Calculated properties

HLE16 run on tetragonal Hf2Pt2AlSb [No. 122] finished: hole effective mass (harmonic mean over directions) = 0.844 m_0
HSE run on ordered Hf0.5Ti0.5TaSe4, ultrathin sheet (remark: doubtful: the cell's symmetry or starting geometry may have kept it from a lower structure) finished: electronic density of states near the Fermi level (within about 0.4 eV) = 0.309 states/eV per atom
WC run on tetragonal AgHg2TlS4 [No. 121], lead-on-silver substitution, substituted fraction x = 1/4 finished: calculated HOMO-LUMO energy gap ΔEHL = 0.000 eV
HSE run on monoclinic BaScAsO5 [No. 15], neutral scandium vacancy, 32-atom simulation cell finished: mean radial shift ⟨Δr⟩ of the defect's first neighbours (negative if inward) = 0.208 angstrom, maximum host-atom displacement = 1.126 angstrom
HSE run on tetragonal RbCaSb (100) surface [No. 129], 13.3-Å-thick slab finished: calculated energy band gap = 1.5 eV
MS0 run on hexagonal CeNi4B [No. 191], neutral nickel vacancy (6-fold site), 36-atom simulation cell (remark: doubtful: the result may have an error that comes from the set-up or the analysis) finished: electronic density of states near the Fermi level (within about 0.4 eV) = 1.079 states/eV per atom
r2SCAN+D3(BJ)-ATM run on GaAl4PAs4 [P1], S substituting for As (site 4 of 4), 1 in 12 finished: calculated widest band gap in the vicinity of the Fermi level = 1.614 eV, calculated HOMO-LUMO energy gap ΔEHL = 0.000 eV
r²SCAN run on tetragonal CoPtAl2 [No. 123] (remark: doubtful: the cell and its end members may not have kept one structure) finished: mixing energy relative to CoAl and PtAl in the Pm-3m structure = 10.41 meV atom⁻¹
PBEsol+DMFT run on MgCoCrS4 [Imma], P substituting for S (next to 2 Co, 1 Cr and 1 Mg), 1 in 16 finished: largest long-lived d-shell local moment in the paramagnetic state = 3.156 μ_B, largest equal-time local magnetic moment of any d shell = 3.381 μ_B
GGA-PBEsol run on rhombohedral Pd3AuBi6Sb2 (0001) surface [No. 148], 7.9-Å-thick slab (remark: doubtful: the cells may differ in a second way, such as a distortion that only some of them made, so their differences needn't come from the stated change) finished: E_surf = 0.4 J/m2
SevenNet-0 (machine-learned potential) run on rhombohedral Sc3Hf3Ti2N8 [No. 166] finished: Debye temperature ΘD from the average sound velocity = 545.6 K
GGA-PBEsol run on trigonal Nb2CuCS2 (11-20) surface [No. 156], 6.6-Å-thick slab finished: mean nearest-neighbor separation = 2.181 angstrom, vertical distance between the film's topmost and bottommost nuclei = 5.849 angstrom, minimum nearest-neighbour distance = 2.089 angstrom
HSE run on NiAgAl3 [R3m], (11-20) surface, 7.1 Å film (remark: doubtful) finished: electronic density of states near the Fermi level (within about 0.2 eV) = 0.321 states/eV per atom
GGA-PBEsol run on rhombohedral CoPt2Ni4 [No. 160] finished: E_form = 0.0 eV atom⁻¹
PET-MAD-S 1.6 (machine-learned potential) run on rhombohedral BaZnAl2 [No. 166] finished: E_form = -0.2 eV atom⁻¹
PET-OMat-S (machine-learned potential) run on LiZrRhPb [F-43m] finished: polycrystalline longitudinal sound velocity = 4.338 km s⁻¹, polycrystalline transverse sound velocity = 2.313 km s⁻¹, Debye temperature ΘD from the average sound velocity = 295.2 K
MVS run on tetragonal ordered CaPd2Sn0.5Si1.5 [No. 115], indium-on-tin substitution, substituted fraction x = 1/4 finished: electronic density of states near the Fermi level (within about 0.4 eV) = 0.431 states/eV per atom
r²SCAN run on triclinic MgGa2Se2Te2 [No. 1], copper-on-magnesium substitution, substituted fraction x = 1/5 finished: energy of substitution = 2.6 eV
MACE-MPA-0 (machine-learned potential) run on trigonal InGeO3 [No. 162], arsenic-on-germanium substitution, substituted fraction x = 1/6 finished: energy of substitution = 0.5 eV
LDA run on orthorhombic BaMgLa2O5 [No. 71], neutral lanthanum vacancy, 45-atom simulation cell finished: total magnetic moment per cell = 3 μ_B, largest local spin magnetic moment μ_spin = 0.419 μ_B
GGA-PBEsol run on MnP-type rhodium monogermanide finished: electronic density of states near the Fermi level (within about 0.2 eV) = 0.451 states/eV per atom
PBEsol+DMFT run on RuCo2PtAl4 [Cmmm], neutral Al-on-Ru antisite, 32-atom cell finished: largest long-lived d-shell local moment in the paramagnetic state = 0.270 μ_B, largest equal-time local magnetic moment of any d shell = 1.357 μ_B
GGA-PBEsol run on orthorhombic V12Ga3Sn [No. 47], neutral vanadium vacancy (site 4 of 5), 32-atom simulation cell finished: electronic density of states near the Fermi level (within about 0.4 eV) = 1.317 states/eV per atom
optB88-vdW run on cubic ordered Li2RhAl0.25Ga0.75 [No. 215], mercury-on-gallium substitution, substituted fraction x = 1/6 finished: electronic density of states near the Fermi level (within about 0.4 eV) = 0.326 states/eV per atom